adsorbed MoCl5 on rutile TiO2(110) after chlorination to 2.6 terminal plus 2.6 bridging Cl per nm², coverage 0.87 per nm², intact; r2SCAN+rVV10; surface preparation energy (distortion to the adsorption geometry): 0.77 eV; deformation energy of the adsorbate: 0.82 eV; interaction energy of adsorbate and substrate frozen in their adsorbed geometries: -2.68 eV; nonlocal dispersion component of E_ads: -0.58 eV; ΔE_ZPE on adsorption: 0.03 eV; highest harmonic wavenumber of the adsorbate: 412 1/cm